r2SCAN run on Sr2CuH6 (I4/mmm, No. 139) finished: real part of the dielectric constant at a wavelength of 633 nm = 1.1, optical dielectric constant (imaginary part, 633 nm) = 0.51
r2SCAN run on LiBaGe2 (Pnma) finished: real part of the dielectric constant at a wavelength of 633 nm = 8.2, optical dielectric constant (imaginary part, 633 nm) = 8.4
r²SCAN+U run on NiRhO4 (I4_1md, No. 109) finished: real part of the dielectric constant at a wavelength of 633 nm = -0.87, optical dielectric constant (imaginary part, 633 nm) = 9.3
r2SCAN run on SrYGa2 (P4/mmm, No. 123) finished: real part of the dielectric constant at a wavelength of 633 nm = -2.9, optical dielectric constant (imaginary part, 633 nm) = 25
r2SCAN run on MgPd2Ga (Cmcm, No. 63) finished: real part of the dielectric constant at a wavelength of 633 nm = -8.0, optical dielectric constant (imaginary part, 633 nm) = 4.7
r2SCAN run on TaNbPtAu (P4mm) finished: real part of the dielectric constant at a wavelength of 633 nm = 9.1, optical dielectric constant (imaginary part, 633 nm) = 24
r2SCAN run on YMnRuC2 (I-4m2, No. 119) finished: real part of the dielectric constant at a wavelength of 633 nm = 2.8, optical dielectric constant (imaginary part, 633 nm) = 19
r2SCAN run on ScZr5 (Cmmm, No. 65) finished: real part of the dielectric constant at a wavelength of 633 nm = -6.1, optical dielectric constant (imaginary part, 633 nm) = 17
r2SCAN run on LaBN (Cmcm, No. 63) finished: real part of the dielectric constant at a wavelength of 633 nm = 3.4, optical dielectric constant (imaginary part, 633 nm) = 5.8
r2SCAN run on ScCuIn2 (I4/mmm, No. 139) finished: real part of the dielectric constant at a wavelength of 633 nm = -2.5, optical dielectric constant (imaginary part, 633 nm) = 25
r2SCAN run on NbVC (P3m1, No. 156) finished: real part of the dielectric constant at a wavelength of 633 nm = 7.8, optical dielectric constant (imaginary part, 633 nm) = 26
r2SCAN run on Sc2MgRh3 (P4/mmm, No. 123) finished: real part of the dielectric constant at a wavelength of 633 nm = -6.5, optical dielectric constant (imaginary part, 633 nm) = 13
r2SCAN run on Ca5Zn (P4/mmm, No. 123) finished: real part of the dielectric constant at a wavelength of 633 nm = -9.3, optical dielectric constant (imaginary part, 633 nm) = 4.6
r2SCAN run on D022 NbPd3 (I4/mmm, No. 139) finished: real part of the dielectric constant at a wavelength of 633 nm = 13, optical dielectric constant (imaginary part, 633 nm) = 30
r2SCAN run on LaRhSn (C2/m, No. 12) finished: real part of the dielectric constant at a wavelength of 633 nm = 3.0, optical dielectric constant (imaginary part, 633 nm) = 17
r2SCAN run on ordered ZnIn0.5Ga4.5 (I4_1/amd, No. 141) finished: real part of the dielectric constant at a wavelength of 633 nm = -47, optical dielectric constant (imaginary part, 633 nm) = 31
r2SCAN run on BaMg2PtIn (I4mm) finished: real part of the dielectric constant at a wavelength of 633 nm = -8.3, optical dielectric constant (imaginary part, 633 nm) = 10
r²SCAN+rVV10 run on CaLaSb4 (Cmmm) finished: real part of the dielectric constant at a wavelength of 633 nm = -3.2, optical dielectric constant (imaginary part, 633 nm) = 8.6
r2SCAN run on Nb3Ge2 (P4/mbm) finished: real part of the dielectric constant at a wavelength of 633 nm = -1.3, optical dielectric constant (imaginary part, 633 nm) = 21
r2SCAN run on LuPt2Si2 (I4/mmm, No. 139) finished: real part of the dielectric constant at a wavelength of 633 nm = -4.0, optical dielectric constant (imaginary part, 633 nm) = 13
r2SCAN run on NiInTaSe3 (P2_1/m, No. 11) finished: real part of the dielectric constant at a wavelength of 633 nm = 13, optical dielectric constant (imaginary part, 633 nm) = 9.1
r2SCAN run on In12Sn3Sb (P4/mmm, No. 123) finished: real part of the dielectric constant at a wavelength of 633 nm = -37, optical dielectric constant (imaginary part, 633 nm) = 25
r²SCAN+rVV10 run on Hf2SbTe2 (P2_1/m, No. 11) finished: real part of the dielectric constant at a wavelength of 633 nm = 7.9, optical dielectric constant (imaginary part, 633 nm) = 11
r2SCAN run on C15 TaCo2 (Fd-3m) finished: real part of the dielectric constant at a wavelength of 633 nm = -2.6, optical dielectric constant (imaginary part, 633 nm) = 28